Within r²SCAN, Y₂CoPdAl₄ (Amm2, #38) is found to have a states at the Fermi level per eV per atom of its element (Y 4d) of 0.84, a states at the Fermi level per eV per atom of its element (Co 3d) of 0.92, a states at the Fermi level per eV per atom of its element (Pd 4d) of 0.14 and a states at the Fermi level per eV per atom of its element (Al 3p) of 0.40.